Crystal, Space group, Method, Remark, Result
ordered GeTe0.25Se0.75, #160, DFT-PBEsol, -, arithmetic mean of the Voigt and Reuss shear moduli 29.13 GPa; Young's modulus E in the Hill approximation 71.57 GPa; C11 104.1 GPa; C12 24.05 GPa; C13 28.13 GPa; C33 49.09 GPa
BaCuInSi2, #119, PET-OMat-S (machine-learned potential), -, arithmetic mean of the Voigt and Reuss shear moduli 20.96 GPa; Young's modulus E in the Hill approximation 56.49 GPa; C11 81.59 GPa; C12 49.86 GPa; C13 48.95 GPa; C33 100.9 GPa
ordered Cd0.6Hg0.4S0.2Te0.8, #160, DFT-PBEsol, -, arithmetic mean of the Voigt and Reuss shear moduli 14.01 GPa; Young's modulus E in the Hill approximation 37.98 GPa; C11 66.47 GPa; C12 34.14 GPa; C13 30.06 GPa; C33 71.64 GPa
LaMnGa, P4/nmm, SevenNet-0 (machine-learned potential), not the ground state, arithmetic mean of the Voigt and Reuss shear moduli 8.62 GPa; Young's modulus E in the Hill approximation 24.30 GPa; C11 46.00 GPa; C12 38.86 GPa; C13 43.62 GPa; C33 76.63 GPa
Cd7S2Se2Te3, #160, PET-OMat-S (machine-learned potential), -, arithmetic mean of the Voigt and Reuss shear moduli 14.43 GPa; Young's modulus E in the Hill approximation 38.75 GPa; C11 63.97 GPa; C12 30.12 GPa; C13 27.65 GPa; C33 70.62 GPa
Hf3S4Se2, #157, MACE-MPA-0+D3(BJ) (machine-learned potential), -, arithmetic mean of the Voigt and Reuss shear moduli 25.54 GPa; Young's modulus E in the Hill approximation 63.00 GPa; C11 139.9 GPa; C12 25.78 GPa; C13 9.52 GPa; C33 43.83 GPa
AcTlSe2, #166, PET-OMat-S (machine-learned potential), -, arithmetic mean of the Voigt and Reuss shear moduli 17.23 GPa; Young's modulus E in the Hill approximation 44.01 GPa; C11 61.50 GPa; C12 21.05 GPa; C13 22.57 GPa; C33 43.86 GPa
Hf3TaP, #221, MACE-MPA-0 (machine-learned potential), -, arithmetic mean of the Voigt and Reuss shear moduli 31.67 GPa; Young's modulus E in the Hill approximation 88.53 GPa; C11 284.2 GPa; C12 74.34 GPa; C44 9.86 GPa; Poisson's ratio (Voigt–Reuss–Hill average) 0.398
InGa2Sb2P, Cmc21, PET-OMAD-S (machine-learned potential), -, arithmetic mean of the Voigt and Reuss shear moduli 27.07 GPa; Young's modulus E in the Hill approximation 69.34 GPa; max. Γ phonon freq. (computed cell) 337.2 cm^-1; energy relative to the composition-weighted average of InGa2P3 and InGa2Sb3 in their Cmc21 forms 32.18 meV/atom; Poisson's ratio (Voigt–Reuss–Hill average) 0.281; Vickers hardness (empirical model) 4.088 GPa
CaPbSe2, #166, PET-OMat-S (machine-learned potential), -, arithmetic mean of the Voigt and Reuss shear moduli 28.65 GPa; Young's modulus E in the Hill approximation 71.67 GPa; C11 80.26 GPa; C12 25.64 GPa; C13 34.66 GPa; C33 81.31 GPa
ZrNbAl4, #216, PET-OMat-S (machine-learned potential), -, arithmetic mean of the Voigt and Reuss shear moduli 86.43 GPa; Young's modulus E in the Hill approximation 209.0 GPa; C11 240.3 GPa; C12 59.44 GPa; C44 83.87 GPa; Poisson's ratio (Voigt–Reuss–Hill average) 0.209
CdSnSiO5, #15, MACE-MPA-0 (machine-learned potential), -, arithmetic mean of the Voigt and Reuss shear moduli 44.99 GPa; Young's modulus E in the Hill approximation 116.8 GPa; Poisson's ratio (Voigt–Reuss–Hill average) 0.298; aggregate compressional wave velocity VP 5.321 km s⁻¹; isotropic aggregate VS 2.852 km s⁻¹; Debye temperature ΘD from the average sound velocity 406.1 K